DFT results

Pt5InP (platinum indium phosphide) (No. 123) was studied in DFT-r2SCAN, where its density equals 16.88 g/cm³, its cohesive energy equals 5.39 eV/atom and its states at Fermi level equals 0.178 per eV per atom. LuZrPd2 intermetallic (No. 59) was studied in DFT-r2SCAN, where its volume equals 19.9 Å³/atom. the H3CO-Si(O)(O)-CH2-Si-Br dimer structure (ε = +1%) was studied in DFT-PBE, where its strain and crowding energy equals 1.25 eV per dimer. Ba2ClP (No. 166) was studied in r2SCAN+rVV10, where its formation energy equals -2.00 eV/atom. a dilute solid solution of indium in iridium held at 360 °C and +0.6 GPa was studied in VASP (PBE) (remark: positive pressure is hydrostatic tension), where its solute-vacancy binding energy equals 0.290 eV, its exchange barrier equals 0.640 eV, its solute's relaxation volume equals 4.96 Å³ and its log10 of the solute's D in cm²/s equals -29.41. Within BEEF-vdW against the same mixture, ThAl4 intermetallic (No. 74) (compare: mixture) is found to have an energy in BEEF-vdW above the mixture of its competing phases of 23 meV per atom. Within HSE06, with the vacuum from r2SCAN, the (0001) surface of ZnGeP2S6 (P-31c) is found to have an ionisation energy by HSE06 of 6.10 eV and an electron affinity by HSE06 of 3.56 eV. SiC: 4H-SiC with 1 C, 1 O and 1 P added, in charge state −1, structure 8e7f94 was studied in our DFT code (PBEsol), where its energy from the start equals -6.85 eV.